Computed values

Al8Mn4Nd (I4/mmm, No. 139) by r2SCAN -> shear modulus 78 GPa, E 182 GPa